Simulation summary

CsHoS2 [P6_3/mmc] by r2SCAN+rVV10 and r2SCAN -> wavenumber ν̃ of the most intense IR line 177 cm⁻¹, intensity of the strongest IR band 1079 km/mol, sum of infrared (IR) band intensities 1410 km/mol, highest longitudinal-optic (LO) polar mode frequency 295 cm⁻¹
Mg2Sn3O8 [C2/m] by r2SCAN -> wavenumber ν̃ of the most intense IR line 458 cm⁻¹, intensity of the strongest IR band 1639 km/mol, sum of infrared (IR) band intensities 7867 km/mol, highest longitudinal-optic (LO) polar mode frequency 712 cm⁻¹
K3GdSi2O7 [P63/mcm] by r2SCAN and HSE06 -> wavenumber ν̃ of the most intense IR line 932 cm⁻¹, intensity of the strongest IR band 2217 km/mol, sum of infrared (IR) band intensities 8510 km/mol, highest longitudinal-optic (LO) polar mode frequency 1039 cm⁻¹
Na2PdF4 [P21/c] by r2SCAN -> wavenumber ν̃ of the most intense IR line 493 cm⁻¹, intensity of the strongest IR band 304 km/mol, sum of infrared (IR) band intensities 1093 km/mol, highest longitudinal-optic (LO) polar mode frequency 575 cm⁻¹